Computed values

BEEF-vdW on rev-vdW-DF2 geometries gives an ordered monolayer of the thiol C6HF5S (R-SH → RS* + ½ H2, R = pentafluorophenyl) on bare TiN(100) (3.2 molecules per nm², 2 per cell) (remark: not checked against measurements) a per-molecule reaction energy ΔEr (from the uncoated surface and gaseous reactant, ΔEr < 0 favorable) of -1.41 eV and a bare-substrate work function of 3.14 eV.